First-principles data

## Y4N2SeS2 (space group C2/m, no. 12), at 300 K
DFT (r2SCAN) results
lattice thermal conductivity within one 100 nm grain (a): 3.2 W/(m K)
lattice thermal conductivity within one 100 nm grain (b): 6.9 W/(m K)
lattice thermal conductivity within one 100 nm grain (c): 3.8 W/(m K)

## alpha-SrGe(PO4)2, hole-type charge carriers
r²SCAN+SOC results
Seebeck coefficient at 900 K (doping 1e+18 per cm³): 787 μV/K
Seebeck coefficient at 900 K (doping 1e+19 per cm³): 588 μV/K
Seebeck coefficient at 900 K (doping 1e+20 per cm³): 391 μV/K
Seebeck coefficient at 900 K (doping 1e+21 per cm³): 198 μV/K

## GaAl3Sb4 (space group P-43m, no. 215), at 600 K
r²SCAN+rVV10 results
median free path (heat carriers): 330 nm
median speed (heat carriers): 2.5 km/s
median lifetime (heat carriers): 140 ps

## LaCoTeO6 (space group P312, no. 149)
r²SCAN+U results
largest shear thickness coupling k2: 3.1 %
largest clamped film e31f: 0.76 C/m²
largest harvesting figure: 4.7 GPa

## Rb2LiPO4 (space group Cmc21, no. 36)
DFT (r2SCAN) results
mean phonon frequency (Rb): 86 cm-1
mean phonon frequency (Li): 454 cm-1
mean phonon frequency (P): 629 cm-1
mean phonon frequency (O): 466 cm-1

## Cs4CaMg3F12 (space group R-3m, no. 166)
DFT (r2SCAN) results
nearest neighbours (Mg–F): 1.98 Å
nearest neighbours (Ca–F): 2.28 Å
nearest neighbours (Cs–F): 3.04 Å

## CrNbO4 (chromium niobate) (space group C2/m, no. 12), at 300 K
r²SCAN+U results
cubic forces at classical thermal displacements percent of harmonic: 13
four phonon percent of heat carrying phonons scattering: 3
tunnelling percent of conductivity: 2

## Ag2CdSnSe4 (space group I-42m), electrons
HSE06+SOC results
Seebeck coefficient at 600 K (doping 1e+18 per cm³): -290 μV/K
Seebeck coefficient at 600 K (doping 1e+19 per cm³): -126 μV/K
Seebeck coefficient at 600 K (doping 1e+20 per cm³): -43 μV/K